First-principles data

crystal; symmetry; theory; largest lasting moment of a d shell in the paramagnet [μB]; largest instantaneous moment of a d shell [μB]
Be2GeTiP4; I-4; PBEsol+DMFT; 0.033; 1.464